DFT results

| formula | space group | method | result |
|---|---|---|---|
| Ni₆RhZn | Fmmm, orthorhombic | r²SCAN | mean net atomic charge of Ni from Bader analysis 0.01 e; mean net atomic charge of Rh from Bader analysis -0.40 e; mean net atomic charge of Zn from Bader analysis 0.36 e |
| Zn₂In₂Bi | P4/mbm, tetragonal | r²SCAN | interband imaginary permittivity ε″ at 0.5 eV 186; interband imaginary permittivity ε″ at 0.75 eV 122; interband imaginary permittivity ε″ at 1 eV 88; interband imaginary permittivity ε″ at 1.25 eV 58; interband imaginary permittivity ε″ at 1.5 eV 43; interband imaginary permittivity ε″ at 2 eV 23 |